We ran LAK on r²SCAN geometries on an O atom (bonded to 3 Ga; to 1 In and 2 Ga without the defect; 2.00 Å from the defect) at an O vacancy with one H 3.0 Å away (charge -1; as H on metal; the missing O was bonded to 3 Ga; the metals nearest to the vacant site are Ga at 1.4 Å, Ga at 1.7 Å, Ga at 2.2 Å, Ga at 3.5 Å and Ga at 3.5 Å) in a-InGaO (In:Ga = 1:5) (remark: such values missed their lab check; a learned potential made the glass; metals trap two of the electrons, and in HSE06 such forms are almost never as stable as charge +1; includes a lasting rearrangement of the glass; the sign means little, as η is near 1) and found that its quadrupole coupling C_Q of ¹⁷O is -4.00 MHz.
When an O atom (bonded to 2 In and 2 Zn at 2.01 to 2.20 Å) in a-InZnO (In:Zn = 2:1) (melt-quench model no. 5, without defects) is calculated with HSE06 on r²SCAN geometries (remark: such values missed their lab check; a learned potential made the glass), the quadrupole coupling C_Q of ¹⁷O is 1.22 MHz.
When an O atom (bonded to 2 In, 1 Ga and 1 Zn at 1.99 to 2.30 Å) in amorphous In-Ga-Zn oxide (In:Ga:Zn = 3:2:1) (defect-free, quenched sample 3) is calculated with r²SCAN (remark: such values missed their lab check; a learned potential made the glass), the quadrupole coupling C_Q of ¹⁷O is 2.55 MHz and the field-gradient asymmetry η is 0.59.
When an O atom (bonded to 4 In at 2.11 to 2.47 Å) in a-InGaZnO (In:Ga:Zn = 2:1:3) (melt-quench model no. 6, without defects) is calculated with HSE06 on r²SCAN geometries (remark: such values missed their lab check; a learned potential made the glass; the sign means little, as η is near 1), the quadrupole coupling C_Q of ¹⁷O is 1.69 MHz.
We ran r²SCAN on an O atom (neighbours Zn at 1.98 Å (which has 4 O), Zn at 1.98 Å (4 O), Zn at 2.01 Å (4 O), Zn at 2.03 Å (4 O); 2.69 Å from the defect) at an O vacancy (charge +2; the missing O was bonded to 1 Ga and 2 Zn; nearest metals Zn at 1.9 Å, Ga at 2.4 Å, Zn at 2.4 Å, Ga at 2.7 Å and Zn at 2.8 Å) in a-GaZnO (Ga:Zn = 1:1) (remark: such values missed their lab check; a learned potential made the glass) and found that its quadrupole coupling C_Q of ¹⁷O is -2.20 MHz and its field-gradient asymmetry η is 0.77.
When an O atom (bonded to 1 In and 2 Ga; 3.27 Å from the defect) at interstitial H (charge +1; as a hydroxyl; nearest metals Ga at 2.5 Å, Ga at 2.6 Å, Ga at 2.6 Å, Ga at 3.1 Å and Ga at 3.2 Å) in a-InGaZnO (In:Ga:Zn = 1:4:1) is calculated with LAK on r²SCAN geometries (remark: such values missed their lab check; a learned potential made the glass), the quadrupole coupling C_Q of ¹⁷O is 3.79 MHz.
We ran r²SCAN on an O atom (bonded to 2 Ga and 1 Zn; 2.93 Å from the defect) at an O vacancy (charge 0; the missing O was bonded to 3 Ga; nearest metals Ga at 1.5 Å, Ga at 1.5 Å, Ga at 2.4 Å, Ga at 2.9 Å and Ga at 3.3 Å) in a-GaZnO (Ga:Zn = 5:1) (remark: such values missed their lab check; a learned potential made the glass) and found that its quadrupole coupling C_Q of ¹⁷O is 4.52 MHz and its field-gradient asymmetry η is 0.65.
When an O atom (bonded to 3 Ga; 2.67 Å from the defect) at an O vacancy holding one H (charge +1; as H on metal; the missing O was bonded to 1 In and 2 Ga; nearest metals Ga at 1.8 Å, In at 1.9 Å, Ga at 2.8 Å, Ga at 3.3 Å and Ga at 3.4 Å) in a-InGaZnO (In:Ga:Zn = 2:3:1) is calculated with HSE06 on r²SCAN geometries (remark: such values missed their lab check; a learned potential made the glass; the sign means little, as η is near 1), the quadrupole coupling C_Q of ¹⁷O is 3.07 MHz.
When an O atom (bonded to 2 In, 1 Ga and 1 Zn; 3.67 Å from the defect) at an O vacancy with one H 2.9 Å away (charge -1; as H on metal; the missing O was bonded to 2 In, 1 Ga and 1 Zn; the metals nearest to the vacant site are In at 1.4 Å, Ga at 1.7 Å, In at 2.5 Å, Zn at 2.5 Å and In at 3.6 Å) in a-InGaZnO (In:Ga:Zn = 3:1:1) is calculated with HSE06 on r²SCAN geometries (remark: such values missed their lab check; a learned potential made the glass; metals trap two of the electrons, and in HSE06 such forms are almost never as stable as charge +1), the quadrupole coupling C_Q of ¹⁷O is 1.64 MHz.
When an O atom (bonded to 1 In, 1 Ga and 1 Zn; 3.55 Å from the defect) at an O vacancy holding one H (charge +1; as H on metal; the missing O was bonded to 1 In, 1 Ga and 2 Zn; nearest metals Ga at 1.8 Å, Zn at 2.2 Å, In at 2.5 Å, Zn at 2.9 Å and Ga at 3.2 Å) in a-InGaZnO (In:Ga:Zn = 1:1:2) is calculated with r²SCAN (remark: such values missed their lab check; a learned potential made the glass), the quadrupole coupling C_Q of ¹⁷O is 4.76 MHz and the field-gradient asymmetry η is 0.50.
We ran r²SCAN on an O atom (bonded to 2 In and 2 Ga at 1.90 to 2.30 Å) in a-InGaO (In:Ga = 2:1) (melt-quench model no. 4, without defects) (remark: such values missed their lab check; a learned potential made the glass) and found that its quadrupole coupling C_Q of ¹⁷O is 2.92 MHz and its field-gradient asymmetry η is 0.70.